Calculated properties

Calculations on CuZn2Ga (P4/mmm) with HISS (remark: without LO-TO splitting) yield a highest phonon wavenumber at q = 0 (without LO–TO splitting) of 224 cm⁻¹. With HISS, we obtain for CuAuAgIn (I-4m2) (remark: without LO-TO splitting) a highest phonon wavenumber at q = 0 (without LO–TO splitting) of 157 cm⁻¹.